Computed values

Crystal & Space group & Method & Remark & Result \\
\hline
CsBiF₄ & Cmcm, #63 & r2SCAN shifted to the HSE06 gap & - & direct absorption onset at α = 1 μm⁻¹ 4.66 eV; theoretical onset–gap separation (E_onset − E_gap) 0.00 eV; direct absorption onset at α = 10 μm⁻¹ 5.60 eV; α_dir(589 nm) 0.00 per μm; photovoltaic efficiency limit of a 0.5 μm film from direct optical transitions 0.0 % \\
C₇H₅N₃O₆ & P1̄, #2 & r2SCAN+rVV10 & - & occupation n_2p per N atom 1.9; N 2p-band center vs. VBM (occupied states) -7.32 eV \\
CaHfGeO5 & C2/c & r2SCAN & - & r2SCAN band gap without spin-orbit coupling 4.52 eV \\
TlCr₂Te₄ & R3̄m, #166 & r2SCAN+rVV10 & - & N(E_F) with SOC 0.27 per eV per atom \\
tetrahedrite Cu₁₂Sb₄S₁₃ & - & r2SCAN & - & centroid of the occupied S 3p PDOS (E_F = 0) -3.90 eV \\
Ba₃NiOs₂O₉ & P3̄m1, #164 & r2SCAN+U & - & occupation n_2p per O atom 5.1; O 2p-band center vs. VBM (occupied states) -3.70 eV \\
Ba₂Pd₆GaB & R3̄m, #166 & r2SCAN & metallic, and in good metals electrons carry most of the heat & B/G ratio 3.56; longitudinal elastic wave velocity (v_l) 3.90 km/s; shear-wave speed c_s 1.76 km/s; average sound velocity 1.99 km/s; T_Debye 220 K; theoretical minimum κ_L 0.57 W/m·K \\
TiNbCu₄ & Immm, #71 & r2SCAN & - & interband contribution to ε_2 at 3 eV 14; interband contribution to ε_2 at 5 eV 8.2 \\
Y5AlTe4 & I4/m & r2SCAN+rVV10 & - & mean Bader effective charge Q_B of Y 1.61 e; mean Bader effective charge Q_B of Al -1.99 e; mean Bader effective charge Q_B of Te -1.51 e \\
struvite-type TlMgAsO₄·6H₂O & - & r2SCAN+rVV10 & - & V_zz at the Tl nucleus -7.53 ×10²¹ V/m²; η of the EFG at Tl 0.45; V_zz at the Mg nucleus 0.49 ×10²¹ V/m²; η of the EFG at Mg 0.49; magnitude of the Mg quadrupole coupling constant 2.38 MHz; highest Mg NQR frequency 0.684 MHz \\
La₂Ni₂Sn & C2/c, #15 & r2SCAN & - & N(E_F) with SOC 0.60 per eV per atom \\
Mo₂GaC MAX phase & P6₃/mmc, #194 & r2SCAN & - & V_zz at the Mo nucleus 1.48 ×10²¹ V/m²; η of the EFG at Mo 0.00; magnitude of the Mo quadrupole coupling constant 0.785 MHz; highest Mo NQR frequency 0.236 MHz; V_zz at the Ga nucleus -12.3 ×10²¹ V/m²; η of the EFG at Ga 0.00 \\
CoNi₂Zn₈ & Immm, #71 & r2SCAN & - & enthalpy of formation -0.11 eV atom⁻¹ \\
C₂₂H₁₆N₂ & P1̄, #2 & r2SCAN+rVV10 & - & electron effective mass 2.00 mₑ \\
Ba₂PuO₆ & C2/m, #12 & r2SCAN & - & modulus of the Pu atomic spin moment with SO coupling 1.12 μ_B; total spin mag. moment incl. SO coupling 1.76 μB per formula unit \\
Ba5Pd2AlO11 & Pnma & r2SCAN & - & mean Ba Bader volume 23.4 Å3; mean Pd Bader volume 10.4 Å3; mean Al Bader volume 3.4 Å3; mean O Bader volume 14.4 Å3 \\
Sc₃PdAl₃Sn₂ & P6̄2m, #189 & r2SCAN & - & theoretical E_g (with SOC) 0.00 eV \\
Mg₃Zn₂Al & Fd3̄m, #227 & r2SCAN & - & Zn 3d projected DOS at the Fermi level (states/eV per Zn atom) 0.008; Al 3p projected DOS at the Fermi level (states/eV per Al atom) 0.29 \\
LaAg₆Sn₆ & Immm, #71 & r2SCAN & - & mean La Bader volume 24.1 Å3; mean Ag Bader volume 19.6 Å3; mean Sn Bader volume 25.0 Å3 \\
Tl3Mg2NiF9 & P-3m1 & r2SCAN+U shifted to the HSE06 gap & - & long-wavelength index of refraction 1.78; optical permittivity ε_opt 3.18; index of refraction at 589 nm 1.82; long-wavelength refractive-index anisotropy 0.000; optical anisotropy Δn (589 nm) 0.000; Abbe value 36 \\
La₂AuGa & P2₁/m, #11 & r2SCAN & - & La 5d projected DOS at the Fermi level (states/eV per La atom) 0.84; La 4f projected DOS at the Fermi level (states/eV per La atom) 0.098; Au 5d projected DOS at the Fermi level (states/eV per Au atom) 0.081; Ga 4s projected DOS at the Fermi level (states/eV per Ga atom) 0.027; Ga 4p projected DOS at the Fermi level (states/eV per Ga atom) 0.65 \\
Sr2LaOsO6 & P21/c & r2SCAN shifted to the HSE06 gap & - & theoretical onset–gap separation (E_onset − E_gap) 0.50 eV; direct absorption onset at α = 10 μm⁻¹ 2.99 eV; α_dir(589 nm) 0.00 per μm; photovoltaic efficiency limit of a 0.5 μm film from direct optical transitions 5.4 % \\
Sr₄Pt₃Au & Pmm2, #25 & r2SCAN & - & bulk modulus 54 GPa \\
Y₃CoAl₃Si₂ & P6̄2m, #189 & r2SCAN & - & occupation n_3p per Si atom 3.0; centroid of the occupied Si 3p PDOS (E_F = 0) -2.91 eV \\